Calculated properties

We ran HISS on an interstitial H2 molecule in amorphous InGaZnO4 of low density (5.24 g/cm³) (Fermi level at the conduction band minimum, against H2 gas) (remark: a learned potential made the glass; not checked against measurements) and found that its standard deviation of the formation energy across sites next to voids where H2 remains intact (q = 0) is 0.03 eV.